| compound | space group | theory | average volume per atom [Å3/atom] |
|---|---|---|---|
| Ti3Rh6Al | P21/m | DFT (r2SCAN) | 14.2 |
| Cs3TiBr7 | P4/mbm | r2SCAN+rVV10 | 36.7 |
| CsSbTeO6 | P312 | DFT (r2SCAN) | 18.2 |
| VPd5 | Amm2 | DFT (r2SCAN) | 14.7 |
| AgAl₅LaPt | No. 44 | DFT (r2SCAN) | 19.0 |
| Ag₄MgSn | No. 65 | DFT (r2SCAN) | 18.6 |
| Ag₂CuPt₃ | No. 164 | DFT (r2SCAN) | 15.2 |
| YPd2Sb2 | P4/nmm | DFT (r2SCAN) | 22.1 |
| B₄RuY | No. 55 | DFT (r2SCAN) | 10.1 |
| GaIn₃ | No. 44 | DFT (r2SCAN) | 24.6 |
| MgCu2-type Al₂Tm | - | DFT (r2SCAN) | 19.4 |
| Ce2Np2N7 | Fd-3m | DFT (r2SCAN) | 14.0 |
| Cs₂I₆MnNa | No. 164 | r2SCAN+U+rVV10 | 40.4 |
| AgTe₂Y | No. 156 | r2SCAN+rVV10 | 31.3 |
| W6Ni6C | Fd-3m | DFT (r2SCAN) | 12.2 |
| Br₂HK₃ | No. 164 | r2SCAN+rVV10 | 31.0 |